According to LDA, trilithium arsenate (Pnma, #62) (at the lattice parameters of Li3PO4) has an electron effective mass m* of 0.64 mₑ.

According to GGA-PBEsol, a nanosheet of zinc dichloride has an electron effective mass m* of 0.43 mₑ.